DFT results

We ran PET-MAD-S 1.6 (machine-learned potential) on the (100) surface of MgZnO2 (Pmn21) (8.2 Å film) and found that its γ_surf is 1.35 J m-2.
We ran PBE+D3(BJ) on a Bi substitutional on Pt (site 2 of 2) in PtSnS2Se2 (P3m1) (16.7% Bi) and found that its calculated HOMO-LUMO energy gap ΔEHL is 0.000 eV.
When a (110) slab of clausthalite (lead(II) selenide) (11.0 Å film) is calculated with AM05 (remark: doubtful: it includes the strain energy of another functional's geometry), the γ_surf is 0.43 J m-2.
When zinc-blende InP (F-43m) is calculated with revPBE, the calculated electronic band gap is 0.75 eV. Measurements on it find a band gap of 1.3 eV (300 K).
We ran PET-OMAD-S (machine-learned potential) on WC-type niobium mononitride(11-20) surface (10.3 Å film) and found that its γ_surf is 2.81 J m-2.
When SnRb2Br2Cl4 (I4/mmm) is calculated with PBE+D3(BJ), the calculated electronic band gap is 1.92 eV.
We ran DFT (PBEsol) on CdTi (P4/nmm) and found that its N(E) within ~0.4 eV of EF is 0.659 states/eV per atom.
When a Cd substitutional on In in InSi2TaO8 (I-4m2) (1 in 4) is calculated with MACE-MPA-0 (machine-learned potential), the energy of substitution is 2.08 eV.
When SnGeSeTe (R3m) is calculated with optB88-vdW, the conduction-band effective mass is 0.28 m0.
When Ta3Ge4Si2(001) surface (C222) (13.3 Å film) is calculated with DFT (PBEsol), the work function is 4.39 eV.
We ran DFT (PBE) on the neutral O interstitial in BiPtGd (F-43m) (24-atom cell) and found that its largest displacement magnitude among host-lattice atoms is 0.525 Å.
When the (11-20) surface of Ge3Si (P3m1) (5.9 Å film, hydrogen-capped) is calculated with DFT-LDA, the calculated min. direct gap is 2.385 eV.